* Rh_3 on the (101) face of α-cristobalite SiO₂, single silanol number 4.9 OH/nm², lowest form found, unreacted with the surface: rev-vdW-DF2 (remark: the same calculation in r2SCAN+rVV10 missed its lab check; rests on an intact structure that is metastable against reacting with the surface) energy per atom relative to the bulk metal 3.29 eV, binding energy per atom against free atoms (positive if bound) 2.82 eV
* wurtzite BeO in P63mc, vacancy of O next to a vacancy of O, in its lowest form at each charge: hybrid DFT (HSE06) (remark: not checked against measurements) transition level above the valence band top at a hydrostatic volume change of -1.5% (+2/+1) 3.871 eV, transition level above the valence band top at a hydrostatic volume change of +1.5% (+2/+1) 4.027 eV, transition level above the valence band top at -2% biaxial strain in the (001) plane (+2/+1) 3.725 eV, transition level above the valence band top at +2% biaxial strain in the (001) plane (+2/+1) 4.070 eV, transition level above the valence band top at -1% strain under uniaxial stress along [100] in the most favourable orientation (+2/+1) 3.914 eV, transition level above the valence band top at +1% strain under uniaxial stress along [100] in the most favourable orientation (+2/+1) 3.972 eV
* SiHMe3 adsorbed on bare Ir(111), coverage 0.98 per nm², intact: r²SCAN+rVV10 (remark: at best metastable, as a reacted form is lower in r2SCAN+rVV10) net Bader charge on the adsorbate 0.01 e, work function change on adsorption -0.26 eV
* SiC in P6₃mc, #186, Holt IDB on the (101̄0) plane, after sliding sideways from the ideal structure: DFT (r2SCAN) expansion normal to the fault 0.097 Å